Computed values

crystal  symmetry  case  functional  result
NaNi30Zn20InGe4  C2/m  -  r²SCAN  density 8.79 g/cm³; energy above competing phases 68 meV/atom; cohesive energy 3.54 eV/atom; states at Fermi level 0.41 per eV per atom
CaIn2N4Sn  #31  -  r2SCAN+rVV10  density 5.79 g/cm³; energy above competing phases 37 meV/atom; cohesive energy 4.14 eV/atom
Rb2CuScF6  Fm-3m  no spin  r2SCAN+U  density 4.25 g/cm³
W3Ni4Pt2  P21/m  -  r²SCAN  density 16.43 g/cm³; energy above competing phases 15 meV/atom; cohesive energy 6.15 eV/atom; states at Fermi level 0.41 per eV per atom